First-principles data

the gas-phase dissociation CF3OH → CF3O + H, parent molecule: trifluoromethanol
functional: PBE0-D3(BJ)//ωB97X-D3(BJ)
remark: not checked against measurements
dissociation energy at 0 K: 4.86 eV

wurtzite GaN, substitutional Ca impurity at the Ga site
functional: DD-RSH-CAM
remark: a lower state may be missing; a further charge may be stable; this method missed its lab check
highest stable charge state: 1 e
lowest thermodynamically stable charge state: -1 e

InGaZnO4 (space group P2/m), Zn on Ga's site next to a vacancy of O, with its cations ordered, on the O site with 2 Ga + 2 Zn neighbours at a mean 1.99 Å, net spin 1 μB at charge 0 and 0 μB at charge -1
functional: r2SCAN
remark: one charge is never the lowest (negative U); one charge would lose its carrier to a band; such energies were too low in their lab check
vertical photoionization energy for electron emission from charge state -1: 0.97 eV
vertical luminescence energy for valence-band hole capture, initial defect charge -1: 0.82 eV

α-cristobalite SiO2(101) with 4.9 single silanols per nm², etch step (*O)3Si(OH) + SF4(g) → (*O)3SiF + SF3(OH)(g) (SF4 replacing OH), 1.63 nm² cell
functional: r²SCAN+rVV10
length of the newly formed Si-F bond in the product: 1.57 Å

H2 dissociation (H2* → 2 H*) on Ir(111) with 3.1 preadsorbed acac ligands per nm², 1.61 nm² cell, acac: acetylacetonate
functional: harmonic transition-state theory on r²SCAN+rVV10//rev-vdW-DF2
remark: the same calculation in rev-vdW-DF2 missed its lab check on clean surfaces' barriers; the layer has a lower arrangement that the search missed; the search may have missed a lower arrangement of the layer; no saddle, as the path falls straight to the products
log10 of the reactive sticking coefficient at 300 °C, neglecting site blocking by the layer: -0.1

monoclinic HfO2 (space group P21/c), Si on Hf's site next to interstitial Cu, charge +3, C1 symmetry, local vibrational mode: the only one, mainly a stretch of O-Si
functional: r2SCAN
remark: may lie within the host's longitudinal optical band
mode kinetic energy fraction on O at 1.66 Å from the defect's Si: 0.62
fraction of the mode's kinetic energy localized on the defect's Si atom: 0.27
mode kinetic energy fraction on O at 1.73 Å from the defect's Si: 0.02

beta-Si3N4 (space group P63/m), B on Si's site next to B on Si's site, in its lowest form at each charge
functional: HSE06
remark: the pair may not be bound; not checked against measurements
E_f(strained) − E_f(unstrained) for q = -2 at E_F = E_VBM, hydrostatic ΔV/V_0 = -1.5%: -337 meV
E_f(strained) − E_f(unstrained) for q = -2 at E_F = E_VBM, hydrostatic ΔV/V_0 = +1.5%: 320 meV
ΔE_form (-2% biaxial strain, (001) plane, q = -2, E_F at VBM): -769 meV
ΔE_form (+2% biaxial strain, (001) plane, q = -2, E_F at VBM): 636 meV
formation energy at -1% strain under [100] uniaxial stress relative to the unstrained crystal, charge state -2, energetically most favourable orientation, Fermi level at the valence band maximum: -116 meV
formation energy at +1% strain under [100] uniaxial stress relative to the unstrained crystal, charge state -2, energetically most favourable orientation, Fermi level at the valence band maximum: 90 meV

gas-phase reaction WCl5 + Si(NH2)4 → W(NHSi(NH2)3)Cl4 + HCl, second reactant: a molecular model of an amino group; surface modeled: silicon nitride
functional: transition-state theory with Eckart tunneling on ωB97M-V//ωB97X-D3(BJ) (ωB97X-V for some structures)
remark: not checked against measurements; another of the model's groups binds in the highest saddle, which may lie too low; a far lower saddle may exist; overstated, as the saddle lies below the reactants; strong spin-orbit coupling is left out
decadic logarithm of the fraction of reactive collisions in the infinite-pressure limit at 100 °C: -3.6
decadic logarithm of the fraction of reactive collisions in the infinite-pressure limit at 200 °C: -4.2
decadic logarithm of the fraction of reactive collisions in the infinite-pressure limit at 300 °C: -4.6
decadic logarithm of the fraction of reactive collisions in the infinite-pressure limit at 400 °C: -4.9